First-principles data

Within HSE, Sn on Ga's site with added F near the interface of amorphous SiO$_{2}$ on amorphous InGaZnO$_{4}$ (model 2) (6.3 angstroms inside the InGaZnO$_{4}$ (amorphous) from interface 1) (remark: one site in one model; includes a wider rearrangement of the stack; not checked against measurements) is found to have a binding energy versus interstitial F 7.0 Å into amorphous InGaZnO$_{4}$, positive if bound, p-type limit with E$_{F}$ at the a-InGaZnO$_{4}$ VBM of -2.39 eV, a binding energy (positive if bound) relative to interstitial F 7.0 Å into the amorphous InGaZnO$_{4}$, Fermi level at mid-gap of amorphous InGaZnO$_{4}$ of 0.69 eV and a binding energy (positive if bound) relative to interstitial F 7.0 Å into the amorphous InGaZnO$_{4}$, Fermi level at the CBM of amorphous InGaZnO$_{4}$ of 0.69 eV.
iodine transfer from adsorbed Ta(NH$_{2}$)I$_{4}$ to the N-terminated ε-TaN(10$\bar{1}$1) surface to form adsorbed Ta(NH$_{2}$)I$_{3}$ was studied in r²SCAN+rVV10//rev-vdW-DF2 (remark: this method puts whole depositions too far uphill), where its ΔE$_{rxn}$ (species adsorbed separately) equals -1.36 eV.
Within ωB97M-V//ωB97X-D3(BJ), gaseous Fe(C2H4)(CO)3 (name: tricarbonyl(ethylene)iron) (remark: a ground state's spin is unsure) is found to have a lowest-energy spin multiplicity of 3.
Within DD-r²SCAN, a rhodium dopant on a gallium site in monoclinic indium gallium zinc oxide (space group No. 10) (cation-ordered structure, total magnetic moment 0 μB for q = +2 and 1 μB for q = +1) is found to have an ε(+/2+) − E$_{v}$ of 0.99 eV and an E$_{c}$ − ε(+/2+) of 3.10 eV.
Within r²SCAN-D4//ωB97X-D3(BJ), the gas-phase dissociative ionization e⁻ + BH(NMe2) → BH + NMe2⁺ + 2 e⁻ (remark: not checked against measurements; a ground state's spin is unsure; the ion is taken intact, though it has a lower isomer) is found to have a thermodynamic energy threshold E$_{thr}$ at 0 K of 13.56 eV.
The reaction Cl* + SiH3Me → H* + SiH2MeCl (SiH3Me = methylsilane) on Si0.5Ge0.5(100)-(2×1), with one Cl on each dimer atom (1.22 nm² cell, gas at 10 Pa) was studied in transition-state theory on r²SCAN+rVV10 (remark: this method missed its lab check on sticking probabilities; one random arrangement of the alloy), where its log10 of the net turnover frequency in s⁻¹ at 150 °C, neglecting competing reactions equals -12.1, its log10 of the net turnover frequency in s⁻¹ at 250 °C, neglecting competing reactions equals -9.7, its log10 of the net turnover frequency in s⁻¹ at 350 °C, neglecting competing reactions equals -8.0 and its log10 of the net turnover frequency in s⁻¹ at 450 °C, neglecting competing reactions equals -6.7.
an isolated system of one neutral titanium atom and one neutral manganese atom (head-on impact, CM-frame energies, lowest electronic state obtained) was studied in scalar-relativistic ωB97M-V (remark: not checked against measurements), where its distance of closest approach at 1000 eV equals 0.504 angstrom and its distance of closest approach at 3000 eV equals 0.3376 angstrom.
Within DD-PBE0 on HSE06 geometries, interstitial N in wurtzite ZnO (space group P63mc) (charge +1, spin 1, about Cs symmetry, nucleus: Zn with 4 O at 1.92 to 2.13 Å, 2.85 Å from the atom with the most spin) (remark: the isotropic part lacks core polarization) is found to have an a$_{iso}$(⁶⁷Zn) of 2.74 MHz and an axial hyperfine parameter b(⁶⁷Zn) (where A∥ = a + 2b) of 1.00 MHz.
An O atom (bonded to 3 In and 1 Zn; 2.82 Å from the defect) at an O vacancy holding one H (charge +1; as H on metal; the missing O was bonded to 1 In and 3 Zn; nearest metals Zn at 1.7 Å, In at 2.2 Å, Zn at 2.4 Å, Zn at 2.5 Å and In at 3.3 Å) in amorphous indium zinc oxide with an atomic In:Zn ratio of 1:1 was studied in r²SCAN (remark: such values missed their lab check; a learned potential made the glass), where its ¹⁷O quadrupolar coupling constant C_Q equals 2.42 MHz and its EFG asymmetry parameter η equals 0.52.
Within transition-state theory on r²SCAN+rVV10, the reaction Mo(CO)6 → Mo(CO)5* + CO* at a full inhibitor layer of pyrrole (bound by pyrrole → C4H4N* + ½ H2; 4.7 per nm²) on W(110) (clean surface) (1.48 nm² slab cell, gas phase at 10 Pa) (remark: not checked against measurements; an unconfirmed saddle; the inhibitors move aside, over an unknown barrier; with estimated vibrations) is found to have an Arrhenius activation energy of the reaction from the adsorbed state at 250 °C of 1.63 eV, a log10 of the pre-exponential factor for the reaction from the adsorbed state in s⁻¹ at 250 °C of 10.0, a log10 of the rate constant from the adsorbed state in s⁻¹ at 250 °C of -5.7, a log10 of the back-reaction rate constant in s⁻¹ at 250 °C of -4.6 and a log10 of the reactive sticking coefficient at 250 °C of -16.6.
Ba-substituted perovskite SrTiO$_{3}$ (3 Ba on Sr sites per 4 formula units) (lowest arrangement found, (111) film at +2% biaxial strain, space group Pm, pseudocubic axes a ≤ b ≤ c) was studied in GGA-PBEsol (remark: not checked against measurements; for one orientation of the dopants; omits the quantum motion that keeps real SrTiO3 non-polar; includes local shifts around the defects), where its polar displacement parallel to a averaged over titanium sites equals 0.123 angstrom, its average Ti polar off-centering along b equals 0.123 angstrom and its site-averaged Ti polar displacement δ$_{c}$ equals 0.123 angstrom.
A Si atom (bonded to 3 Si at 2.33 to 2.37 Å and 1 Ge at 2.43 Å; 2.8 Å into the Si0.75Ge0.25 from the interface) in a stack of nitrided SiO2 on Si0.75Ge0.25(110) strained to Si was studied in HSE06 ΔSCF (remark: atoms' shifts narrowly missed their lab check; one small model of the interface; the frozen core made Si's shifts 12% too large in test molecules), where its Si 2p chemical shift from the average binding energy in the bulk-like region of the Si$_{0.75}$Ge$_{0.25}$ equals -0.02 eV.
Within r²SCAN, carbon in an interstitial position in aluminium nitride (charge +4, atom: N with 1 C at 1.38 Å and 3 Al at 1.96 to 2.09 Å, 1.4 Å from the defect) is found to have a net Bader charge on N in the ground state of -1.87 e and a Bader charge difference Δq of N (defective minus pristine crystal) of 0.53 e.
Interstitial N in ZrO2 (space group Pca21) was studied in HSE (remark: a lower state may be missing; a further charge may be stable; this method missed its lab check), where its maximum stable charge state equals 3 e and its minimum stable charge state equals -3 e.
Within r²SCAN-D4/SMD//B3LYP-D4, the Br$_{2}$-induced oxidation in water of the Ga–N linkage in a GaCl$_{2}$(H$_{2}$O)–NH$_{2}$ cluster representing GaN (3 further explicit waters, etchant at 1 mol/L) (remark: this method missed its lab check; includes the metal's uptake of water; the metal may hold too few waters) is found to have a ΔG$_{RC}$ relative to isolated reactants (T = 25 °C) of 23.7 kJ mol⁻¹ and a G(product complex) − G(separated reactants) at 25 °C of 23.5 kJ mol⁻¹.
the reaction RuCl(CO)3* → Ru(CO)3* + Cl* on Ru(0001) was studied in RPBE//rev-vdW-DF2, where its energy barrier for the surface reaction from the adsorbed initial state equals 0.03 eV.